Relaxed structures from a DFT study of these cases:
- the reaction Zr(tfac)2* + F* + Htfac(g) → Zr(tfac)3* + HF(g) (tfac = trifluoroacetylacetonate) at a top Zr atom (originally bonded to 6 F; already out on the surface, 6.4 Å from its lattice site) on fluorinated monoclinic ZrO2(-111), with 18.0 F per nm²
- the reaction Zr(tfac)3* + F* → Zr vacancy + ZrF(tfac)3(g) (tfac = trifluoroacetylacetonate) at a top Zr atom (originally bonded to 6 F; already out on the surface, 6.4 Å from its lattice site) on fluorinated monoclinic ZrO2(-111), with 18.0 F per nm²
- the reaction Zr* + 4 F* → Zr vacancy + ZrF4(g) at a top Zr atom (originally bonded to 6 F; already out on the surface, 6.4 Å from its lattice site) on fluorinated monoclinic ZrO2(-111), with 18.0 F per nm²
- the reaction Zr* + 4 F* + 3 Htfac(g) → Zr vacancy + ZrF(tfac)3(g) + 3 HF(g) (tfac = trifluoroacetylacetonate) at a top Zr atom (originally bonded to 6 F; already out on the surface, 6.4 Å from its lattice site) on fluorinated monoclinic ZrO2(-111), with 18.0 F per nm²
- a top Zr atom (originally bonded to 6 F; already out on the surface, 6.4 Å from its lattice site) carrying 2 tfac (the surface has 2 F fewer; tfac = trifluoroacetylacetonate) on fluorinated monoclinic ZrO2(-111), with 18.0 F per nm²
- a top Zr atom (originally bonded to 6 F; already out on the surface, 6.4 Å from its lattice site) carrying 3 tfac (the surface has 3 F fewer; tfac = trifluoroacetylacetonate) on fluorinated monoclinic ZrO2(-111), with 18.0 F per nm²

They can include metastable forms and reference structures, such as a clean host or a free molecule. Learned potentials proposed many of the starting structures, and made any amorphous part.

A slab (C15F54H12O54Zr36), relaxed in r2SCAN+rVV10 with the first 48 atoms held:
171
Lattice="11.9703 0 0 -4.9808 11.1149 0 0 0 30" pbc="T T F"
F 9.416 1.998 6.005
F 3.769 5.708 6.004
F -1.879 9.416 6
F 6.556 1.361 6.582
F 0.907 5.067 6.582
F 7.224 8.771 6.582
F 2.499 2.951 6.812
F 8.819 6.657 6.812
F 3.168 10.36 6.813
F -0.054 2.424 6.918
F 6.268 6.127 6.92
F 0.618 9.832 6.919
F 1.662 0.015 7.116
F 7.983 3.722 7.116
F 2.332 7.427 7.116
F 10.669 0.321 7.457
F 5.018 4.027 7.457
F -0.633 7.733 7.457
Zr 9.733 2.516 7.792
Zr 4.082 6.221 7.793
Zr -1.568 9.925 7.79
O 4.276 0.652 7.855
O -1.375 4.358 7.854
O 4.945 8.062 7.856
Zr 6.382 0.217 8.083
Zr 0.73 3.923 8.081
Zr 7.05 7.628 8.082
Zr 3.832 2.529 8.253
Zr -1.818 6.235 8.253
Zr 4.502 9.94 8.254
F 8.421 0.907 8.529
F 2.77 4.612 8.528
F -2.88 8.319 8.529
Zr 0.496 0.382 8.725
Zr 6.815 4.087 8.724
Zr 1.165 7.793 8.724
F 1.828 2.098 8.913
F 8.149 5.802 8.914
F 2.499 9.507 8.915
O 5.924 2.207 8.965
O 0.273 5.912 8.964
O 6.593 9.617 8.966
O -0.662 2.122 9.224
O 5.658 5.827 9.225
O 0.008 9.533 9.225
O 8.57 3.279 9.473
O 2.92 6.984 9.473
O -2.73 10.69 9.473
O 3.851 2.974 10.188
O -1.813 6.656 10.214
O 4.534 10.395 10.194
O 6.675 0.233 10.53
O 1 3.95 10.528
O 7.345 7.631 10.59
O 0.224 0.301 10.829
O 6.555 4.01 10.826
O 0.901 7.711 10.836
Zr 5.558 2.018 11.126
O 4.247 0.462 11.241
Zr -0.131 5.748 11.156
Zr 6.233 9.436 11.159
Zr -0.26 2.356 11.301
O -1.401 4.149 11.324
O 4.916 7.865 11.261
Zr 0.382 9.78 11.337
Zr 6.049 6.065 11.392
Zr 8.613 3.557 11.493
Zr 2.983 7.267 11.498
O 9.763 1.747 11.638
O 4.075 5.445 11.632
O -1.571 9.154 11.596
Zr -2.689 10.994 11.55
Zr 8.466 0.156 11.762
Zr 2.782 3.827 11.764
Zr -2.844 7.571 11.828
O 1.739 1.921 12.083
O 8.113 5.567 12.128
O 2.465 9.311 12.054
O 7.359 1.985 12.322
O 1.669 5.694 12.359
O -3.963 9.416 12.378
O 4.467 2.886 12.637
O -1.145 6.585 12.731
O 5.139 10.271 12.681
F -0.191 2.754 13.389
O 6.082 6.495 13.439
O 0.464 10.16 13.386
O 2.741 0.106 13.645
F 8.922 3.695 13.666
O 3.276 7.435 13.673
O 8.101 0.042 13.927
O 2.466 3.752 13.924
O -3.237 7.454 13.939
O 6.496 3.886 14.095
F 0.78 7.629 14.117
Zr 2.16 9.281 14.14
O 0.152 0.187 14.233
Zr 7.738 5.498 14.247
Zr 1.444 1.759 14.353
Zr 2.116 5.768 14.446
O 5.629 1.439 14.6
Zr 7.551 2.079 14.573
Zr 4.599 3.371 14.616
F 6.244 8.862 14.608
Zr -3.564 9.527 14.613
Zr 5.227 10.88 14.702
Zr -1.233 7.065 14.796
F 9.687 1.698 14.942
F 0.191 5.326 14.853
O -1.519 9.07 14.934
O 4.08 5.322 15.092
Zr -0.659 10.976 15.067
Zr 4.915 7.175 15.166
F 9.471 5.56 15.43
F 3.929 9.225 15.356
F 3.333 1.904 15.451
F 1.106 9.855 15.789
F 0.815 2.62 15.926
F 6.705 6.202 15.853
F -2.932 11.074 15.927
F 2.422 7.066 15.976
F 7.979 3.41 16.129
F 8.071 8.657 16.299
F 7.434 1.097 16.398
F 5.51 3.254 16.514
F -0.483 7.13 16.572
F 5.725 10.714 16.551
F 4.906 7.516 17.032
O 4.358 0.108 17.164
H -1.105 8.76 17.751
H -2.71 9.452 17.907
Zr 6.948 2.489 18.021
F -2.904 6.614 18.115
H 1.74 8.954 18.08
F -0.297 1.954 18.209
C -1.702 9.457 18.337
C -1.155 10.83 18.251
O 8.994 2.076 18.397
O 7.335 4.495 18.444
O 6.794 0.46 18.708
O 4.984 2.417 18.74
F 7.086 7.26 18.721
C 9.578 1.023 18.815
C 2.661 10.656 18.924
C 4.042 10.897 19.041
C 11.055 1.252 19.147
C 8.167 6.584 19.105
C 2.124 9.27 19.055
F 11.731 0.113 19.345
H 4.699 10.074 19.278
C 3.704 0.539 19.394
C 7.813 5.136 19.441
H 2.883 8.559 19.373
H -1.776 9.121 19.368
C 4.253 1.786 19.558
H 1.28 9.267 19.747
H 3.133 0.136 20.219
O 7.152 2.522 20.23
F 8.702 7.227 20.164
F -0.853 1.96 20.303
C 8.012 4.658 20.709
C 3.976 2.497 20.896
F 4.413 3.758 20.884
C 7.616 3.345 21.059
F 2.667 2.511 21.184
H 8.425 5.308 21.464
F 4.6 1.859 21.91
C 7.703 2.912 22.487
H 7.636 1.829 22.556
H 8.623 3.272 22.947
H 6.865 3.348 23.04

A slab (C15F54H12O54Zr36), relaxed in r2SCAN+rVV10 with the first 48 atoms held:
171
Lattice="11.9703 0 0 -4.9808 11.1149 0 0 0 30" pbc="T T F"
F 9.416 1.998 6.005
F 3.769 5.708 6.004
F -1.879 9.416 6
F 6.556 1.361 6.582
F 0.907 5.067 6.582
F 7.224 8.771 6.582
F 2.499 2.951 6.812
F 8.819 6.657 6.812
F 3.168 10.36 6.813
F -0.054 2.424 6.918
F 6.268 6.127 6.92
F 0.618 9.832 6.919
F 1.662 0.015 7.116
F 7.983 3.722 7.116
F 2.332 7.427 7.116
F 10.669 0.321 7.457
F 5.018 4.027 7.457
F -0.633 7.733 7.457
Zr 9.733 2.516 7.792
Zr 4.082 6.221 7.793
Zr -1.568 9.925 7.79
O 4.276 0.652 7.855
O -1.375 4.358 7.854
O 4.945 8.062 7.856
Zr 6.382 0.217 8.083
Zr 0.73 3.923 8.081
Zr 7.05 7.628 8.082
Zr 3.832 2.529 8.253
Zr -1.818 6.235 8.253
Zr 4.502 9.94 8.254
F 8.421 0.907 8.529
F 2.77 4.612 8.528
F -2.88 8.319 8.529
Zr 0.496 0.382 8.725
Zr 6.815 4.087 8.724
Zr 1.165 7.793 8.724
F 1.828 2.098 8.913
F 8.149 5.802 8.914
F 2.499 9.507 8.915
O 5.924 2.207 8.965
O 0.273 5.912 8.964
O 6.593 9.617 8.966
O -0.662 2.122 9.224
O 5.658 5.827 9.225
O 0.008 9.533 9.225
O 8.57 3.279 9.473
O 2.92 6.984 9.473
O -2.73 10.69 9.473
O 3.839 2.948 10.209
O -1.817 6.644 10.209
O 4.529 10.384 10.197
O 6.667 0.231 10.54
O 1.002 3.949 10.537
O 7.338 7.632 10.571
O 0.228 0.303 10.831
O 6.552 4.005 10.819
O 0.895 7.699 10.842
Zr 5.544 2.024 11.143
Zr -0.123 5.744 11.16
Zr 6.235 9.435 11.158
O 4.25 0.468 11.304
Zr -0.257 2.358 11.289
O -1.402 4.148 11.348
O 4.914 7.87 11.282
Zr 0.388 9.776 11.349
Zr 6.03 6.068 11.354
Zr 8.617 3.543 11.484
Zr 2.97 7.25 11.505
O 9.752 1.745 11.602
O 4.058 5.439 11.556
O -1.574 9.152 11.57
Zr -2.69 10.98 11.563
Zr 8.464 0.142 11.768
Zr 2.798 3.835 11.805
Zr -2.844 7.577 11.81
O 1.748 1.918 12.09
O 8.076 5.565 12.112
O 2.468 9.293 12.058
O 7.35 1.991 12.318
O 1.67 5.671 12.387
O -3.964 9.404 12.376
O 4.548 2.989 12.699
O -1.173 6.598 12.703
O 5.171 10.303 12.683
F -0.211 2.699 13.379
O 5.99 6.389 13.431
O 0.462 10.103 13.398
O 3.266 7.38 13.642
O 2.711 0.079 13.669
F 8.825 3.71 13.679
O -3.275 7.424 13.928
O 3.093 11.101 13.917
O 2.447 3.742 13.966
Zr 7.675 5.534 14.198
F 0.77 7.562 14.167
Zr 2.151 9.213 14.16
Zr 1.431 1.749 14.326
O 0.205 0.113 14.366
Zr 2.074 5.749 14.517
O 5.606 1.389 14.581
Zr 7.516 1.978 14.558
O 6.561 3.838 14.603
F 0.082 5.25 14.628
F 6.252 8.814 14.617
F 9.742 1.705 14.716
Zr 4.575 3.337 14.745
Zr -3.532 9.473 14.661
Zr 5.237 10.871 14.712
Zr -1.275 6.977 14.783
O -1.48 8.976 14.862
Zr -0.658 10.905 15.104
O 4.048 5.306 15.168
Zr 4.867 7.173 15.205
F 3.961 9.225 15.309
F 3.258 1.844 15.428
F 9.356 5.509 15.464
F 6.693 6.276 15.844
F 1.1 9.813 15.807
F 2.567 7.267 15.897
F 0.686 2.403 15.953
F -2.661 10.836 16.038
F 8.113 8.588 16.337
F 7.806 1.426 16.366
F -0.509 6.981 16.541
F 1.529 4.976 16.643
F 5.593 10.734 16.595
F 5.096 3.008 16.729
F 4.723 0.45 17.01
F 4.952 7.578 17.064
C 1.618 5.207 18.056
H 0.129 0.481 18.193
O 3.056 3.407 18.232
F 1.462 6.491 18.252
H -3.971 10.103 18.383
H 9.144 1.943 18.488
C 2.96 4.645 18.489
H 9.545 0.208 18.598
O 2.703 0.958 18.569
Zr 4.61 1.936 18.64
F 0.592 4.545 18.554
O 6.699 1.626 18.821
H 6.489 6.636 18.905
C -4.318 10.985 18.925
C 8.975 1.023 19.042
C 3.885 5.491 19.042
C 7.521 0.694 19.08
O 5.542 3.832 19.248
H 3.648 6.537 19.16
C 1.833 0.643 19.423
C 5.19 5.035 19.354
F -0.463 8.32 19.442
C 2.125 10.525 19.469
H 2.86 9.756 19.649
O -0.169 11.1 19.631
H 6.973 10.695 19.724
C 6.219 6.03 19.776
C 0.793 10.29 19.751
H 9.326 1.158 20.07
H 7.103 5.526 20.157
C 0.356 8.932 20.309
H 5.812 6.714 20.522
F 1.391 8.111 20.549
O 3.946 2.267 20.621
C 1.924 1.019 20.786
C 2.951 1.795 21.265
H 1.145 0.712 21.465
F -0.311 9.094 21.46
C 2.968 2.213 22.736
F 2.949 3.551 22.836
F 4.087 1.775 23.329
F 1.924 1.736 23.426

A slab (C15F54H12O54Zr36), relaxed in r2SCAN+rVV10 with the first 48 atoms held:
171
Lattice="11.9703 0 0 -4.9808 11.1149 0 0 0 30" pbc="T T F"
F 9.416 1.998 6.005
F 3.769 5.708 6.004
F -1.879 9.416 6
F 6.556 1.361 6.582
F 0.907 5.067 6.582
F 7.224 8.771 6.582
F 2.499 2.951 6.812
F 8.819 6.657 6.812
F 3.168 10.36 6.813
F -0.054 2.424 6.918
F 6.268 6.127 6.92
F 0.618 9.832 6.919
F 1.662 0.015 7.116
F 7.983 3.722 7.116
F 2.332 7.427 7.116
F 10.669 0.321 7.457
F 5.018 4.027 7.457
F -0.633 7.733 7.457
Zr 9.733 2.516 7.792
Zr 4.082 6.221 7.793
Zr -1.568 9.925 7.79
O 4.276 0.652 7.855
O -1.375 4.358 7.854
O 4.945 8.062 7.856
Zr 6.382 0.217 8.083
Zr 0.73 3.923 8.081
Zr 7.05 7.628 8.082
Zr 3.832 2.529 8.253
Zr -1.818 6.235 8.253
Zr 4.502 9.94 8.254
F 8.421 0.907 8.529
F 2.77 4.612 8.528
F -2.88 8.319 8.529
Zr 0.496 0.382 8.725
Zr 6.815 4.087 8.724
Zr 1.165 7.793 8.724
F 1.828 2.098 8.913
F 8.149 5.802 8.914
F 2.499 9.507 8.915
O 5.924 2.207 8.965
O 0.273 5.912 8.964
O 6.593 9.617 8.966
O -0.662 2.122 9.224
O 5.658 5.827 9.225
O 0.008 9.533 9.225
O 8.57 3.279 9.473
O 2.92 6.984 9.473
O -2.73 10.69 9.473
O 3.828 2.963 10.219
O -1.797 6.642 10.203
O 4.53 10.41 10.186
O 6.643 0.247 10.511
O 7.337 7.645 10.506
O 1.015 3.93 10.556
O 0.223 0.3 10.826
O 6.55 4.01 10.836
O 0.895 7.7 10.843
Zr 6.217 9.42 11.108
Zr 5.514 2.053 11.153
Zr -0.066 5.72 11.152
O 4.918 7.871 11.218
O 4.242 0.46 11.309
Zr -0.261 2.354 11.298
Zr 6.025 6.067 11.32
Zr 0.381 9.782 11.344
O -1.382 4.153 11.356
Zr 2.956 7.237 11.53
Zr -2.689 10.979 11.529
O 9.741 1.744 11.633
Zr 8.62 3.569 11.553
O 4.072 5.44 11.565
O -1.577 9.144 11.577
Zr 8.415 0.173 11.724
Zr -2.865 7.562 11.742
Zr 2.805 3.853 11.874
O 2.435 9.351 12.023
O 1.769 1.887 12.109
O 8.075 5.623 12.067
O 7.3 1.972 12.327
O -3.981 9.375 12.331
O 1.697 5.672 12.382
O -1.175 6.633 12.677
O 5.133 10.295 12.656
O 4.519 2.931 12.752
F -0.229 2.589 13.39
O 5.997 6.377 13.399
O 0.47 10.115 13.435
O 3.469 7.631 13.552
O 8.767 3.732 13.684
O -2.283 11.031 13.651
O 8.126 0.07 13.933
O -3.254 7.43 13.896
O 2.378 3.697 14.023
F 0.862 7.546 14.013
Zr 2.22 9.247 14.139
O 0.2 0.079 14.183
Zr 7.72 5.466 14.176
Zr 1.475 1.689 14.307
F -0.072 5.059 14.348
F 6.259 8.787 14.448
Zr 7.742 2.158 14.516
Zr -3.54 9.456 14.501
O 6.487 3.839 14.623
Zr 5.27 10.841 14.577
F 5.698 1.361 14.698
Zr -1.215 6.921 14.655
Zr 4.516 3.439 14.853
Zr 1.833 5.617 14.878
F 9.829 1.653 14.966
O 3.996 5.391 15.037
Zr 4.859 7.178 15.005
O -1.508 8.887 15.051
Zr -0.677 10.765 15.144
F 3.368 1.699 15.283
F 4.024 9.32 15.388
F 9.395 5.639 15.526
F 6.643 6.261 15.791
F 2.662 7.351 15.801
F 1.18 9.768 15.809
F 0.673 2.241 15.951
F -2.879 10.843 15.968
F 0.152 6.648 16.14
F 7.849 8.637 16.318
F 7.701 1.892 16.416
F 6.062 10.41 16.449
F 1.851 4.674 16.53
F 4.765 3.279 16.753
F 4.51 0.073 17
O 5.101 7.76 17.228
F 8.177 4.4 17.874
H 2.606 6.219 18.011
H 0.837 2.735 18.133
H 2.725 7.975 18.136
Zr 6.788 9.22 18.095
C 4.607 6.966 18.166
O 7.481 7.104 18.373
F -0.453 8.776 18.443
C 3.153 7.039 18.484
O -3.115 9.254 18.615
O 4.801 9.98 18.579
O 0.157 0.114 18.65
C 6.809 6.111 18.714
H 2.361 10.781 18.748
C 5.414 6.071 18.84
H 8.309 1.109 18.883
C 1.131 0.855 19.02
C 7.645 4.857 19.015
C 0.849 2.31 19.142
C -2.311 10.12 19.068
C 2.407 0.342 19.283
C 8.033 0.19 19.411
H 4.951 5.296 19.434
C -0.949 9.521 19.435
H 3.199 1 19.603
H -0.141 2.466 19.571
F 6.913 3.875 19.557
H 3.02 6.932 19.562
C 4.285 10.494 19.61
H 1.609 2.823 19.728
F -0.042 10.451 19.761
F 8.646 5.139 19.856
O 6.577 8.85 20.165
H 7.539 0.443 20.345
F -1.105 8.718 20.505
C 4.836 10.292 20.9
C 5.9 9.44 21.074
H 4.353 10.724 21.763
C 6.376 9.073 22.479
F 7.67 9.388 22.626
F 6.248 7.752 22.677
F 5.686 9.703 23.439

A slab (C15F54H12O54Zr36), relaxed in r2SCAN+rVV10 with the first 48 atoms held:
171
Lattice="11.9703 0 0 -4.9808 11.1149 0 0 0 30" pbc="T T F"
F 9.416 1.998 6.005
F 3.769 5.708 6.004
F -1.879 9.416 6
F 6.556 1.361 6.582
F 0.907 5.067 6.582
F 7.224 8.771 6.582
F 2.499 2.951 6.812
F 8.819 6.657 6.812
F 3.168 10.36 6.813
F -0.054 2.424 6.918
F 6.268 6.127 6.92
F 0.618 9.832 6.919
F 1.662 0.015 7.116
F 7.983 3.722 7.116
F 2.332 7.427 7.116
F 10.669 0.321 7.457
F 5.018 4.027 7.457
F -0.633 7.733 7.457
Zr 9.733 2.516 7.792
Zr 4.082 6.221 7.793
Zr -1.568 9.925 7.79
O 4.276 0.652 7.855
O -1.375 4.358 7.854
O 4.945 8.062 7.856
Zr 6.382 0.217 8.083
Zr 0.73 3.923 8.081
Zr 7.05 7.628 8.082
Zr 3.832 2.529 8.253
Zr -1.818 6.235 8.253
Zr 4.502 9.94 8.254
F 8.421 0.907 8.529
F 2.77 4.612 8.528
F -2.88 8.319 8.529
Zr 0.496 0.382 8.725
Zr 6.815 4.087 8.724
Zr 1.165 7.793 8.724
F 1.828 2.098 8.913
F 8.149 5.802 8.914
F 2.499 9.507 8.915
O 5.924 2.207 8.965
O 0.273 5.912 8.964
O 6.593 9.617 8.966
O -0.662 2.122 9.224
O 5.658 5.827 9.225
O 0.008 9.533 9.225
O 8.57 3.279 9.473
O 2.92 6.984 9.473
O -2.73 10.69 9.473
O 3.828 2.963 10.219
O -1.797 6.642 10.203
O 4.53 10.41 10.186
O 6.643 0.247 10.511
O 7.337 7.645 10.506
O 1.015 3.93 10.557
O 0.223 0.3 10.826
O 6.55 4.011 10.836
O 0.895 7.699 10.843
Zr 6.217 9.419 11.108
Zr 5.514 2.053 11.153
Zr -0.066 5.72 11.152
O 4.918 7.871 11.218
O 4.242 0.46 11.31
Zr -0.26 2.354 11.299
Zr 6.025 6.067 11.32
Zr 0.381 9.781 11.344
O -1.381 4.153 11.356
Zr 2.956 7.237 11.529
Zr -2.689 10.98 11.529
O 9.741 1.744 11.634
Zr 8.62 3.57 11.553
O 4.072 5.44 11.565
O -1.577 9.144 11.577
Zr 8.415 0.173 11.723
Zr -2.865 7.562 11.742
Zr 2.805 3.853 11.875
O 2.435 9.35 12.023
O 1.77 1.888 12.109
O 8.075 5.623 12.067
O 7.3 1.972 12.327
O -3.982 9.375 12.331
O 1.697 5.672 12.382
O -1.175 6.632 12.678
O 5.132 10.294 12.655
O 4.519 2.932 12.752
F -0.227 2.591 13.391
O 5.997 6.376 13.399
O 0.47 10.114 13.435
O 3.47 7.632 13.552
O 8.766 3.733 13.683
O -2.282 11.03 13.65
O 8.126 0.07 13.931
O -3.254 7.43 13.896
O 2.378 3.698 14.025
F 0.862 7.545 14.015
Zr 2.221 9.247 14.138
O 0.2 0.08 14.179
Zr 7.72 5.467 14.177
Zr 1.474 1.689 14.31
F -0.073 5.058 14.351
F 6.258 8.789 14.449
Zr 7.741 2.157 14.514
Zr -3.54 9.457 14.499
O 6.487 3.839 14.627
Zr 5.269 10.842 14.575
F 5.697 1.361 14.695
Zr -1.216 6.922 14.656
Zr 4.516 3.439 14.854
Zr 1.833 5.616 14.88
F 9.829 1.655 14.962
O 3.997 5.392 15.041
Zr 4.858 7.179 15.005
O -1.51 8.888 15.052
Zr -0.676 10.765 15.142
F 3.369 1.698 15.281
F 4.023 9.324 15.388
F 9.394 5.64 15.529
F 6.642 6.263 15.792
F 2.663 7.352 15.801
F 1.18 9.769 15.809
F 0.671 2.243 15.952
F -2.884 10.849 15.965
F 0.151 6.649 16.143
F 7.849 8.639 16.317
F 7.7 1.873 16.412
F 6.062 10.417 16.448
F 1.852 4.677 16.534
F 4.761 3.274 16.754
F 4.507 0.067 16.999
O 5.101 7.774 17.224
F 8.086 4.363 17.859
H 2.592 6.254 18.039
H 0.979 2.752 18.13
H 2.722 8.012 18.111
Zr 6.792 9.228 18.093
C 4.599 6.992 18.167
O 7.473 7.108 18.372
F -0.449 8.761 18.448
C 3.146 7.084 18.486
O 0.171 0.121 18.643
O -3.11 9.251 18.611
O 4.809 9.988 18.584
C 6.794 6.122 18.718
H 2.388 10.814 18.713
C 5.399 6.093 18.846
C 1.149 0.857 19.014
H 8.322 1.137 18.951
C 7.619 4.86 19.014
C 0.882 2.314 19.13
C -2.302 10.114 19.066
C 2.422 0.336 19.281
C 8.037 0.19 19.423
H 4.931 5.326 19.446
C -0.945 9.508 19.437
H -0.142 2.486 19.461
H 3.216 0.99 19.602
F 6.893 3.906 19.614
H 3.015 7.011 19.567
C 4.289 10.495 19.617
H 1.593 2.803 19.793
F 8.663 5.141 19.797
F -0.034 10.435 19.765
O 6.589 8.861 20.164
H 7.516 0.396 20.354
F -1.107 8.707 20.508
C 4.84 10.289 20.907
C 5.909 9.444 21.077
H 4.355 10.714 21.771
C 6.39 9.074 22.48
F 7.681 9.398 22.627
F 6.272 7.751 22.672
F 5.696 9.694 23.443
